Calculated properties

crystal & space group & system & functional & remark & result \\
\hline
aqueous half-reaction [RuF3(OH)(H2O)2] + H⁺ + e⁻ ⇌ [RuF3(H2O)3] & - & - & LC-ωPBE-D3(BJ)/SMD//B3LYP-D4 with no outer waters & the same calculation in ωB97M-V/SMD missed its lab check; the method's mean absolute error on like measurements is 0.44 V & standard reduction potential vs SHE 0.83 V \\
anatase titania & - & fluorine on the oxygen site, charge +1, atom: Ti with 5 O at 1.87 to 1.94 Å and 1 F at 2.20 Å, 2.2 Å from the defect & DFT (r2SCAN) & - & Bader charge of Ti (ground state) 2.32 e; change in the Bader charge of Ti (from the perfect crystal) -0.01 e \\
isolated neutral Sc–Xe atom pair & - & lowest-lying state found, classical elastic scattering, repulsive part of the interaction, vs. relative kinetic energy & scalar-relativistic LDA & not checked against measurements & momentum-transfer cross section (at 100 eV) 5.04 Å²; momentum-transfer cross section (at 300 eV) 2.97 Å²; momentum-transfer cross section (at 1000 eV) 1.48 Å²; momentum-transfer cross section (at 3000 eV) 0.746 Å² \\
vacancy-compensated Al-doped Pca2₁ HfO₂, Al on 12.5% of cation sites and vacancies on 3.12% of O sites & - & (001) film, -2% biaxial strain, one Hf₂₈Al₄O₆₂ SQS & r2SCAN+rVV10 & a more distorted form of the stress-free polar phase is lower & volume per cation site 31.84 Å³; mean polar displacement of the anions from their fluorite sites 0.220 Å; mean in-plane stress (positive if tensile) -8.3 GPa \\
gas-phase dissociative ionization e⁻ + Rh(MeCp)(CO) → Rh(MeCp) + CO⁺ + 2 e⁻ & - & - & ωB97M-V//ωB97X-D3(BJ) & not checked against measurements; a ground state's spin is unsure & thermochemical threshold energy at 0 K 16.00 eV \\
adsorbate-free monoclinic ZrO₂(1̄11) surface & - & ordered monolayer of the thiol C4H10S (R-SH → RS* + H*, R = butyl, H* on a surface anion), molecules packed at 2.25 per nm², 1 to a cell & optB88-vdW on rev-vdW-DF2 geometries & not checked against measurements & reaction energy per molecule (from the uncoated surface and the gas, negative if favourable) -1.87 eV \\
HfHNCl(ads) → HfNCl(ads) + H(ads) on HfN(100) with mixed Hf/N termination & - & - & RPBE//rev-vdW-DF2 & this method puts whole depositions too far uphill; the program warned about an electronic state & reaction energy (each species adsorbed separately) 0.58 eV \\
cubic MgO (magnesia) & Fm3̄m & copper on the magnesium site, 1×10²⁰ cm⁻³ of defects in the -1 charge state, neglecting phonon-carrier scattering & HSE06 (partly with r2SCAN force constants) + T-matrix and Boltzmann transport & the same calculation in r2SCAN missed its lab check on dopants that give free carriers; the defect's scattering is probably a little low & mean phonon-defect scattering rate from the force-constant change alone (2 THz) 0.26 ns⁻¹; mean phonon-defect scattering rate from the force-constant change alone (3 THz) 1.3 ns⁻¹; mean phonon-defect scattering rate from the force-constant change alone (4 THz) 6.9 ns⁻¹; mean phonon-defect scattering rate from the force-constant change alone (6 THz) 93 ns⁻¹; mean phonon-defect scattering rate from the force-constant change alone (8 THz) 68 ns⁻¹; mean phonon-defect scattering rate from the force-constant change alone (12 THz) 97 ns⁻¹ \\
zinc- and hafnium-codoped wurtzite AlN, with 16.7% and 16.7% of cation sites occupied, respectively & - & (0001) film, +1% biaxial strain, one Al₃₂Zn₈Hf₈N₄₈ SQS & DFT (LDA) & not checked against measurements & lattice constant a 3.225 Å; lattice constant c 4.955 Å \\
amorphous In-Ga-Zn-O (In:Ga:Zn = 1:3:2) & - & Zn atom (bonded to 4 O; 2.98 Å from the defect) at an O vacancy holding two H (charge +2; as one H on metal and a hydroxyl; the missing O was bonded to 2 Ga and 1 Zn; nearest metals Ga at 1.7 Å, Zn at 1.9 Å, Ga at 2.5 Å, Ga at 3.1 Å and In at 3.5 Å) & HSE06 on r2SCAN geometries & such values missed their lab check; a learned potential made the glass & quadrupole coupling C_Q of ⁶⁷Zn -28.5 MHz \\
the gas-phase reaction Y(MeCp)3 + HF → Y(MeCp)2F + MeCpH & - & - & r2SCAN-D4//PBE0-D3(BJ) & not checked against measurements & reaction enthalpy at 298 K -56.0 kJ/mol \\
amorphous Si₃N₄, surface groups: 4.3 NH₂/nm² + 4.3 NH/nm² & - & reaction N-H* + Ru(acac)3 → N-Ru(acac)2* + Hacac (Ru(acac)3 = tris(acetylacetonato)ruthenium) at a full inhibitor layer of acetic acid (bound by AcOH + NH2* → C2H3O2* + NH3; 4.3 per nm²), 1.16 nm² of surface per supercell & HSE06-D3(BJ)//r2SCAN+rVV10 & not checked against measurements; crowded by its periodic images; from a constrained structure, not a true saddle; its edge-sharing tetrahedra may be unusually reactive; one patch of a glass that a learned potential made; the slab has a lower form & activation barrier (from the adsorbed state) 4.28 eV \\
c-indium sesquioxide & - & chromium on the indium site, In site with O coordination number 6 and average bond distance 2.19 Å, supercell moment 2 μB for charge +1, 3 μB for charge 0, metastable atomic arrangement for charge 0 & HSE06 + one-dimensional multiphonon theory & other routes probably dominate; such values missed their lab check badly, and real capture can be far faster & direct multiphonon capture cross-section at 300 K (electron capture at charge +1) 3.8e-17 cm²; direct multiphonon capture cross-section at 150 K (electron capture at charge +1) 8.5e-17 cm²; direct multiphonon capture cross-section at 450 K (electron capture at charge +1) 2.2e-17 cm²; direct multiphonon capture coefficient at 300 K (electron capture at charge +1) 9.5e-10 cm³/s; activation energy of the capture cross-section near 300 K (electron capture at charge +1) -0.03 eV \\
Si0.5Ge0.5(100)-(2×1), with one H on each dimer atom & - & etch step (*Si)GeF3 + HF(g) + H2O(g) → *SiH + GeF4(g) + H2O(g) (HF breaking the last Ge-Si back bond, with H2O as the proton's relay; once the site has reacted with 2 HF), at a site where one Ge atom starts bonded to F at 1.72, F at 1.74, F at 1.74, Si at 2.39 Å, 1.22 nm² cell & r2SCAN+rVV10 & one random arrangement of the alloy & Ge-F distance at the transition state (a bond that the reaction forms) 1.80 Å; O-H distance at the transition state (a bond that the reaction forms) 0.98 Å; Si-H distance at the transition state (a bond that the reaction forms) 1.81 Å; F-H distance at the transition state (a bond that the reaction breaks) 2.25 Å; O-H distance at the transition state (a bond that the reaction breaks) 1.37 Å; Ge-Si distance at the transition state (a bond that the reaction breaks) 2.76 Å \\
an extra In atom in amorphous SiO2 & - & charge +2, mean over cells' lowest sites & DFT (r2SCAN) & a learned potential made the glass & Bader charge of In 1.50 e; net spin moment 1 μB \\
self-trapped holes (a peroxide at charge +2) in amorphous In-Ga oxide (In:Ga = 3:1) & - & on atoms within a few Å of an O site at the top of the valence band, originally bonded to Ga at 1.90 Å, In at 2.13 Å, In at 2.18 Å & DFT (r2SCAN) & a learned potential made the glass; not checked against measurements, and a related check on crystals missed; one site in one model; includes a lasting rearrangement of the glass & transition level below conduction band (+2/0) 1.06 eV; transition level above valence band (+2/0) 0.26 eV \\